Computed values

formula	symmetry	case	theory	remark	ionization energy [eV]	measured
tetragonal YScN2	P4/mmm, No. 123	(110) facet, 7.0 Å thick film	PW91	-	3.14	-
B1 ZnO	-	(001) facet, 12.8 Å thick film	GGA-PBE	-	5.21	ZnO (P63mc): ionisation energy 7.92 eV
orthorhombic SrSnS3	Pnma, No. 62	(010) facet, 7.7 Å thick film	DFT-LDA	-	5.71	-
SnGeS4	-	sheet	PBE+D3(BJ)	-	6.75	-
beta-cristobalite SiO2	I-42d, No. 122	(110) facet, 8.8 Å thick film	r²SCAN	-	8.44	SiO2 (amorphous): ionisation energy 9.4 eV
W2MoS3Se3	Cm	sheet, 2 layers	vdW-DF2	doubtful	5.64	-
SnSi2O6	C2/c	(001) surface, 5.1 Å film	DFT-LDA	-	7.08	-
rock-salt ScN	Fm-3m, No. 225	(001) facet, 6.8 Å thick film	r²SCAN	-	3.65	-
rhombohedral ScInAl2N4	R-3m, No. 166	(11-20) facet, 6.2 Å thick film	GGA-PBE	-	4.53	-
AlN	F-43m	(110) surface, 7.7 Å film	r²SCAN	-	5.71	AlN (P63mc): ionisation energy 9.5 eV (air-exposed epitaxial film, unchanged after sputter and anneal, synchrotron ARUPS)
tolbachite (CuCl2)	-	two-dimensional structure, 3 monolayers	PBE+D3(BJ)	-	6.60	-
orthorhombic AgLiS	Cmcm, No. 63	(100) facet, 6.8 Å thick film	PBE+D3	-	4.90	-
monoclinic Mo2S3Se	Cm, No. 8	two-dimensional structure, 2 monolayers	PBE+D3(BJ)	doubtful	5.70	-
trigonal InAlAsSb	P3m1, No. 156	(11-20) facet, 8.6 Å thick film	HSEsol	-	5.47	-
Al5GaSe6	-	two-dimensional structure	LAK	doubtful	6.06	-
Na2HgO2	I4/mmm	(100) surface, 3.5 Å film	HSE06@PBE	-	4.48	-
SnGeN2	Ima2	(010) surface, 11.7 Å film	PBE0@PBE	-	5.12	-
tetragonal ScIn3Te4	I-42m, No. 121	(100) facet, 8.3 Å thick film	DFT-LDA	-	5.27	-
orthorhombic Sc3Al2N5	Immm, No. 71	(001) facet, 22.8 Å thick film	SCAN	-	3.18	-
rutile MgF2	-	(110) facet, 16.4 Å thick film	DFT-LDA	-	9.05	-
trigonal In3P2Sb	P3m1, No. 156	(11-20) facet, 4.3 Å thick film	HSE	-	5.55	-
hexagonal-diamond Ge	-	(10-10) facet, 10.4-Å-thick slab passivated with hydrogen	DFT-LDA	-	4.41	-
BiIn2SbTe6	-	sheet	PW91	doubtful	5.22	-
ferroelectric orthorhombic HfO2	-	(100) facet, 5.3 Å thick film	rev-vdW-DF2	-	7.50	-
monoclinic GeSiN2O	Cm, No. 8	(010) facet, 9.0 Å thick film	r2SCAN+rVV10	-	6.83	-
GaS	-	lead dopant on a gallium site in a sheet, 1 of 18 replaced	GGA-PBE	doubtful	4.46	-
1T-SnSSe	-	two-dimensional structure, 4 monolayers	HSE06@PBE	doubtful	5.92	-
monoclinic Ge2Sb4SeTe7	Cm, No. 8	two-dimensional structure, 1 layer thick	optB88-vdW	doubtful	4.68	-
Ag2O3	Fdd2	(010) surface, 9.7 Å film	GGA-PBE	-	6.60	-
trigonal LaYO3	P3m1, No. 156	(11-20) facet, 5.7 Å thick film	GGA-PBEsol	-	3.89	-
rhombohedral Sc2Te3	R-3m, No. 166	two-dimensional structure, 1 layer thick	vdW-DF-cx	-	5.23	-
monoclinic PtSSe	P21/m, No. 11	two-dimensional structure, 3 monolayers	DFT-LDA	-	5.12	-